First-principles data

According to r2SCAN, V2NiPt5 (space group P4/mmm) (elements: metals) has an energy cost of the most favourable interchange of two atoms of different species of 0.27 eV.